BiSbSeTe₂ (P2/m), two-dimensional structure, layer number N = 1 / rev-vdW-DF2 / ionization potential 5.3 eV
ordered Al₀.₅Ga₀.₅As(010) slab (Cm), t_film = 7.9 Å / rSCAN / ionization potential 5.7 eV